We ran r2SCAN+rVV10 on P-6m2 NbN(10-10) on I4/mmm Cs2HgO2(001) (remark: this method failed a lab check: work of separation) and found that its work per unit area to separate the interface into two free surfaces is 0.45 J/m^2.

When F-43m CdSe(100) on I4/m Ga2Te5(121) is calculated with r2SCAN+rVV10, the work per unit area to separate the interface into two free surfaces is 0.40 J/m^2, the d_min (film–substrate) is 2.49 Å and the interfacial dipole shift is -0.11 eV.

We ran r2SCAN+rVV10 on a film of cubic FeS2 (100) on orthorhombic FeP2 (101) and found that its work per unit area to separate the interface into two free surfaces is 2.83 J/m^2, its d_min (film–substrate) is 2.15 Å and its interfacial dipole shift is -0.27 eV.

We ran r2SCAN+rVV10 on a film of trigonal BaMg2Sb2 (10-11) on orthorhombic AlTaO4 (010) and found that its work per unit area to separate the interface into two free surfaces is 0.99 J/m^2, its d_min (film–substrate) is 1.96 Å and its interfacial dipole shift is -0.22 eV.

When a film of tetragonal MnPd (110) on B2 ErMg (110) is calculated with r2SCAN+rVV10, the work per unit area to separate the interface into two free surfaces is 2.86 J/m^2, the d_min (film–substrate) is 2.55 Å and the contact potential difference V_CPD is 0.34 eV.

When Ir(111) on In2O3(01−12) (corundum structure) is calculated with r2SCAN+rVV10 (remark: this method failed a lab check: a work of adhesion's change between two substrates), the reversible work per unit area to separate the interface into two free surfaces is 2.09 J/m^2, the work of adhesion (capped at twice the metal surface energy) is 2.09 J/m^2 and the equilibrium contact angle is 106 °.

When a film of tetragonal K2PtCl4 (201) on c-BN (110) is calculated with r2SCAN+rVV10, the work per unit area to separate the interface into two free surfaces is 0.26 J/m^2, the d_min (film–substrate) is 2.40 Å and the interfacial dipole shift is -1.14 eV.

When a film of hexagonal Ti2AlC (0001) on tetragonal MgSiAs2 (110) is calculated with r2SCAN+rVV10 (remark: this method failed a lab check: work of separation), the work per unit area to separate the interface into two free surfaces is 3.10 J/m^2.

When a film of rhombohedral Bi (01-12) on monoclinic SrSiO3 (10-1) is calculated with r2SCAN+rVV10 (remark: this method failed a lab check: work of separation), the work per unit area to separate the interface into two free surfaces is 0.35 J/m^2.

When a film of rhombohedral NaTmS2 (10-14) on tetragonal AgLaOS (001) is calculated with r2SCAN+rVV10, the work per unit area to separate the interface into two free surfaces is 1.20 J/m^2, the d_min (film–substrate) is 2.48 Å and the interfacial dipole shift is -0.16 eV.

When a film of monoclinic Bi2Se3O10 (110) on monoclinic PrCuS2 (110) is calculated with r2SCAN+rVV10, the work per unit area to separate the interface into two free surfaces is 0.58 J/m^2, the d_min (film–substrate) is 2.40 Å and the interfacial dipole shift is -0.39 eV.

When P63mc ZnO(10-10) on P63/mmc MoTe2(0001) is calculated with r2SCAN+rVV10, the work per unit area to separate the interface into two free surfaces is 0.54 J/m^2, the d_min (film–substrate) is 3.02 Å and the interfacial dipole shift is 0.51 eV.

When a film of rhombohedral RbPrSe2 (10-11) on orthorhombic MgGeN2 (100) is calculated with r2SCAN+rVV10, the work per unit area to separate the interface into two free surfaces is 0.70 J/m^2, the d_min (film–substrate) is 2.46 Å and the interfacial dipole shift is -0.57 eV.

We ran r2SCAN+rVV10 on a film of TiO2 (101) (P4_2/mnm) on orthorhombic BaSiO3 (001) and found that its work per unit area to separate the interface into two free surfaces is 1.21 J/m^2, its d_min (film–substrate) is 2.03 Å and its interfacial dipole shift is 2.72 eV.

We ran r2SCAN+rVV10 on a film of CaFe2O4-type SrIn2O4 (001) on tetragonal AlInAs2 (112) [zincblende (110)] and found that its work per unit area to separate the interface into two free surfaces is 1.11 J/m^2, its d_min (film–substrate) is 1.73 Å and its interfacial dipole shift is -1.14 eV.

When Au (111) on K-ended KMgF3 (001) (cubic perovskite structure) is calculated with r2SCAN+rVV10 (remark: this method failed a lab check: a work of adhesion's change between two substrates), the reversible work per unit area to separate the interface into two free surfaces is 0.35 J/m^2, the work of adhesion (capped at twice the metal surface energy) is 0.35 J/m^2 and the equilibrium contact angle is 135 °.

We ran r2SCAN+rVV10 on a film of orthorhombic YAlO3 (110) on orthorhombic GeF2 (101) and found that its work per unit area to separate the interface into two free surfaces is 1.74 J/m^2, its d_min (film–substrate) is 1.80 Å and its interfacial dipole shift is -0.96 eV.

We ran r2SCAN+rVV10 on Ca (111) on Ta2Si (101) (CuAl2 structure) and found that its reversible work per unit area to separate the interface into two free surfaces is 2.08 J/m^2, its work of adhesion (capped at twice the metal surface energy) is 1.12 J/m^2, its equilibrium contact angle is 0 ° and its separation between the metal and substrate slabs is 2.35 Å.

We ran r2SCAN+rVV10 on a film of tetragonal Zn3P2 (100) on cubic GaN (110) and found that its work per unit area to separate the interface into two free surfaces is 1.50 J/m^2, its d_min (film–substrate) is 1.77 Å and its interfacial dipole shift is 0.53 eV.

We ran r2SCAN+rVV10 on a film of tetragonal Ni3P (110) on cubic ZrIr3 (100) and found that its work per unit area to separate the interface into two free surfaces is 3.95 J/m^2, its d_min (film–substrate) is 2.32 Å and its contact potential difference V_CPD is 0.14 eV.

When Pnnm PtO2(100) on Ibam Ba2ZnAs2(010) is calculated with r2SCAN+rVV10, the work per unit area to separate the interface into two free surfaces is 1.92 J/m^2, the d_min (film–substrate) is 1.86 Å and the interfacial dipole shift is 4.25 eV.

When a film of hexagonal Hf (10-10) on tetragonal Ca4As2O (001) is calculated with r2SCAN+rVV10 (remark: this method failed a lab check: work of separation), the work per unit area to separate the interface into two free surfaces is 1.50 J/m^2.

When a film of tetragonal ZrS (001) on tetragonal Cr5B3 (001) is calculated with r2SCAN+rVV10, the work per unit area to separate the interface into two free surfaces is 3.45 J/m^2, the d_min (film–substrate) is 2.24 Å and the contact potential difference V_CPD is -1.02 eV.

We ran r2SCAN+rVV10 on C2/m NbTe2(20-1) on F-43m SiC(110) (remark: this method failed a lab check: work of separation) and found that its work per unit area to separate the interface into two free surfaces is 0.56 J/m^2.